Compound & Symmetry & Functional & Density of states within about 0.4 eV of the Fermi level [states/eV per atom] \\
\hline
Ti$_2$SSe$_3$ & C2/m & DFT-LDA & 0.378 \\